Calculated properties

We ran r2SCAN+rVV10 on (111)-oriented bixbyite-phase In2O3 with HF adsorbed on its previously bare surface at an areal density of 6.8 nm⁻² (simulation cell with a 1.78 nm² cross-section parallel to the surface) (remark: a rebuilt layer, which a real surface needn't reach; from a provisional projection) and found that its mean H-O ICOHP for added H bonded to 1 O is -9.08 eV and its mean ICOBI per H–O bond, added H with 1 O neighbors is 0.74. When the gas-phase reaction SiCl2(CH3)2 → SiCl2(CH2)(CH3) + H is calculated with a collision-limit estimate on PBE0-D3(BJ) with Lindemann falloff (remark: not checked against measurements), the common logarithm of an upper bound to k in s⁻¹ at 300 °C, N2 bath gas at 100 Pa is -20.1. We ran LDA on r2SCAN+rVV10 geometries on hafnium substituting for aluminum at the 180-degree domain wall on (11-20) in wurtzite AlN (armchair IDB, q = +1, 1 defect per 107 Å² of wall, rigid planar wall motion) (remark: not checked against measurements; uncorrected for its images' field, which can attract the wall) and found that its activation energy of the single wall step that crosses the defect, taken in the easier direction is 1.688 eV, its energy barrier for the domain wall to step through the defect in the harder direction is 1.688 eV, its overall energy barrier for the domain wall to pass the defect, easier direction is 1.996 eV and its overall barrier to wall passage through the defect, higher-barrier direction is 1.996 eV. We ran RPBE ΔSCF on r2SCAN+rVV10 geometries on a surface Ru atom (bonded to 6 Al and 4 Ru, and to 2 F of the adsorbate; 0.1 Å above the adsorbate-free surface's top heavy atom) beside reacted CF3 (split into CF (on Ru) and 2 × F (on Al and Ru)) on bare RuAl(110) (coverage 1.00 per nm²) (remark: its lab check passed, but had no case like this; its calibration, in a metal, may not carry over; other products may be lower) and found that its binding energy of the Ru 3d5/2 photoemission line (zero at the Fermi level, calibrated using one measured line) is 278.58 eV. When the aqueous oxidation of the Si-H bond of Si(SiH3)(PH2)(OH)-H (a cluster model of silicon with phosphorus) by HO2⁻ (with 3 extra water molecules treated explicitly, 1 mol L⁻¹ etchant, oxidation via a multistep mechanism) is calculated with B3LYP-D4/C-PCM (remark: this method missed its lab check), the rise in G at 25 °C evaluated between the same two points as the ωB97M-V barrier is 54.9 kJ mol⁻¹. We ran r2SCAN+rVV10 on the reaction Si-H + HCl → Si-Cl + H2 of one molecule with one Si-H bond in hydrogenated amorphous silicon carbonitride (SiCN:H) with 39% H (modelled as Si36N22C28H54) (at one 1.49 Å bond picked for a low transition state, with the attacked Si bonded to 1 H, 1 N and 2 C, and the leaving H to 1 Si, in the product) (remark: the glass is a bond-switching model) and found that its Si–Cl distance (attacked atom to the molecule's Cl) is 2.10 Å. We ran HSE06 on a vacancy on the S sublattice paired with interstitial H (V_S–H_i) in 2H-tungsten(IV) sulfide (2H polytype, at the measured lattice, charge +1, C3v symmetry, local vibrational mode: the highest of 2) and found that its vibrational frequency in the harmonic approximation is 1113 1/cm. When Cu on Si's site in zinc-blende SiGe in F-43m (an ordered alloy, in its lowest form at each charge) is calculated with DD-r2SCAN (remark: the spin is unsure; not checked against measurements), the V_rel (q = -1, E_F = VBM) is -2.3 Å³, the relaxation volume ΔV_rel of the -1 charge state, Fermi energy at the conduction band edge is 0.4 Å³, the biaxial strain coefficient of the defect formation energy ((001) plane, tensile positive), lowest value over all orientations, charge state -1, Fermi energy at the valence-band edge is -121 meV/%, the biaxial strain coefficient of the defect formation energy ((001) plane, tensile positive), highest value over all orientations, charge state -1, Fermi energy at the valence-band edge is 85 meV/%, the minimum ∂E_form/∂ε over orientations, uniaxial tension along [110] with lateral relaxation, charge state -1, Fermi level at E_v is -59 meV/% and the formation energy change per unit tensile strain under [110] uniaxial stress, highest value over orientations, q = -1, E_F at the valence band maximum is 41 meV/%. When an ordered monolayer of the silanetriol C11H24O3Si (O-H* + R-Si(OH)3 → O-Si(OH)2R* + H2O, R = undec-10-enyl) on SiO2(101) (α-cristobalite, 4.9 single Si-OH/nm²) (4.9 × 10¹⁴ molecules/cm², 2 per cell) is calculated with rev-vdW-DF2 (remark: the silanes aren't cross-linked), the n(gauche) for the tail bonds is 0 per cell, the number of adsorbate–surface bonds averaged over the molecules is 1 per molecule and the mean bonding distance between silicon in the molecule and oxygen in the surface is 1.69 Å. We ran r2SCAN+rVV10 on the TiN/o-Hf0.5Zr0.5O2/TiN stack in short circuit ((001)-oriented Pca2_1 film, Ti-terminated (111) electrodes) (8 cation planes thick, ordered alloy, rock-salt TiN strained to fit the film, abrupt single-domain model, polarization counted from cubic fluorite, with 1 O added for each outermost cation at its top interface, polarized toward the top interface) (remark: not checked against measurements; a band edge is near the Fermi level in r2SCAN+rVV10, so carriers may spill into the film) and found that its zero-field OOP polarization of the mid-film geometry (ref. cubic fluorite) is 48.8 μC/cm² and its electric flux density at the center of the film is 47.2 μC/cm². We ran r2SCAN ΔSCF on r2SCAN+rVV10 geometries on a surface O atom (bonded to H and In, and to Ga of the adsorbate; 0.1 Å above the adsorbate-free surface's top heavy atom) beside reacted GaMe3 (split into C2H6Ga (on O) and CH3 (on Ga)) on a-InGaZnO4 (6.9 OH/nm²) (adsorption density 0.86 nm⁻²) (remark: its lab check passed, but had no case like this; one small patch, and a learned potential made the glass; the surface is metastable, as it has a lower form; other products may be lower) and found that its O 1s core-electron binding energy (CEBE) from the adsorbate-free substrate's vacuum level on a scale anchored to one measured line is 536.98 eV, its O 1s CLS relative to the substrate component is 2.43 eV, its initial-state term of ΔE_B(O 1s) relative to the substrate line is 1.22 eV and its final-state term of ΔE_B(O 1s) relative to the substrate peak is 1.21 eV. We ran r2SCAN+rVV10 on a tetragonal P4mm KNbO3(001) ferroelectric capacitor with Ir(001) electrodes under short-circuit boundary conditions (17 cation planes thick, ending in NbO2, fcc Ir strained to fit the film, abrupt single-domain model, planes counted from the interface that the polarization points away from) (remark: not checked against measurements) and found that its layer-projected DOS at the Fermi energy, cation layer 1 is 0.22 per eV per cation, its layer-projected DOS at the Fermi energy, cation layer 2 is 0.0047 per eV per cation, its layer-projected DOS at the Fermi energy, cation layer 3 is 0.0056 per eV per cation, its layer-projected DOS at the Fermi energy, cation layer 4 is 9.3e-05 per eV per cation, its layer-projected DOS at the Fermi energy, cation layer 5 is 0.0017 per eV per cation and its layer-projected DOS at the Fermi energy, cation layer 6 is 4.8e-05 per eV per cation. When Ti-site Si (SiTi) in cubic perovskite strontium titanium trioxide is calculated with HSE06 (remark: the carriers may be the host's own; a charge may not be stable; a further charge may be stable), the highest thermodynamically stable charge state is 2 e. When the WHF3⁻ + H dissociation channel of isolated WH2F3⁻ is calculated with ωB97M-V//ωB97X-D3(BJ) (remark: not checked against measurements; a ground state's spin is unsure; spin-contaminated), the dissociation energy at 0 K is 2.86 eV. We ran rev-vdW-DF2 on atomic Br adsorbed on bare Rh(111) (coverage 1.01 per nm²) (remark: the same calculation in r2SCAN+rVV10 missed its lab check) and found that its adsorption energy E_ads (negative = exothermic) is -3.43 eV and its adsorption energy per half Br2 molecule consumed, free Br2 as reference is -2.19 eV. When Mo(CO)6 adsorbed on a full inhibitor layer of 2,2,6,6-tetramethyl-3,5-heptanedione (enol) (bound by Hthd → C11H19O2* + ½ H2; 1.3 per nm²) on bare W(110) (1.48 nm² cell) is calculated with transition-state theory on rev-vdW-DF2//r2SCAN+rVV10 (remark: not checked against measurements; it binds more strongly between the inhibitors; its electronic state is in doubt; with estimated vibrations), the log10 of the first-order rate constant for molecular desorption in s⁻¹ at 150 °C is 12.7. When the dissociation of an isolated CF3OCHF2 molecule into CF3OCF2 and H⁻ upon capture of a free electron (parent molecule: difluoromethyl trifluoromethyl ether) is calculated with ωB97M-V//ωB97X-D3(BJ) (remark: not checked against measurements), the minimum energy thermochemically required for the reaction at 0 K is 3.69 eV. We ran r2SCAN molecular dynamics on the aluminum recoil atom in Al2O3 (aluminum(III) oxide) (corundum structure, PKA coordinated by 6 O, 190-atom supercell, T = 0 K, recoil direction about 3° from [0001] and 46° from the direction to a bonded neighbor, impact parameter 0.1 Å with the Al atom 2.6 Å ahead) and found that its largest single-atom E_kin excluding the struck atom, following a recoil of 4.8 eV is 0.8 eV, its largest single-atom E_kin excluding the struck atom, following a recoil of 8.29 eV is 1.9 eV, its largest single-atom E_kin excluding the struck atom, following a recoil of 14.3 eV is 4.6 eV, its largest single-atom E_kin excluding the struck atom, following a recoil of 17.2 eV is 6.3 eV, its largest single-atom E_kin excluding the struck atom, following a recoil of 20.6 eV is 8.7 eV and its largest single-atom E_kin excluding the struck atom, following a recoil of 24.8 eV is 12.2 eV. When a free-standing 0.27 nm thick (11-20) film of Ru in P63/mmc (2 atomic layers) is calculated with PBEsol on rescaled r2SCAN geometries (remark: this method missed its lab check on elements' work functions), the workfunction ϕ is 4.59 eV. When the sublimation Sn(Me)3(OH)(s) → Sn(Me)3(OH)(g) (chain structure, space group P21, an ordered model of a disordered crystal) is calculated with rev-vdW-DF2 (remark: this method missed its lab check on differences between like compounds; this functional's sublimation energies depend on the pseudopotentials), the E_sub (no ZPE or thermal corrections) is 93.4 kJ mol⁻¹ and the latent heat of sublimation at 298 K is 85.6 kJ mol⁻¹. We ran r2SCAN on the Frank partial of interstitial type in GaAs in F-43m (Burgers vector 1/3⟨111⟩, line along ⟨110⟩, fault plane (111), core structure: 5/7 ring, with every atom fourfold, dipole array with cores 20 Å apart) (remark: not checked against measurements) and found that its minimum Voronoi atomic volume deviation from the bulk value in the As dislocation core is -11.0 % and its upper limit of the per-atom Voronoi volume change with respect to the perfect crystal, As core is 10.3 %. When TiSi2 in Fddd (0.2 at.% excess Si, with a the shortest axis and c the longest) is calculated with RPBE + dilute-defect thermodynamics (remark: the same calculation in r2SCAN missed its lab check on diffusion in compounds; a lower path may exist), the effective diffusion activation energy parallel to b at 300 °C, divacancy mechanism, including formation and migration terms is 4.68 eV. When a Zn atom (neighbours O at 2.00, 2.00, 2.02, 2.05 and 2.44 Å; nearest metal Zn at 2.90 Å; 2.25 Å from the defect) at an O vacancy (charge +2; the missing O was bonded to 2 In and 2 Zn; nearest metals Zn at 2.3 Å, In at 2.4 Å, Zn at 2.5 Å, In at 2.6 Å and Zn at 3.0 Å) in amorphous In-Ga-Zn-O (In:Ga:Zn = 5:1:6) is calculated with LAK on r2SCAN geometries (remark: such values missed their lab check; a learned potential made the glass; the sign means little, as η is near 1), the nuclear quadrupole coupling constant C_Q of ⁶⁷Zn is -16.9 MHz and the electric field gradient asymmetry parameter is 0.93. We ran harmonic transition-state theory on rev-vdW-DF2 on (C5H5)Al(CH3CH(CH2)CH3)(a) → Al(CH3CH(CH2)CH3)(a) + C5H5(a) over Al/Co-terminated CoAl(110) (remark: this method missed its lab check on barriers) and found that its log10 of the reverse rate constant in s⁻¹ at 300 °C, per site at unit coverages is 10.1.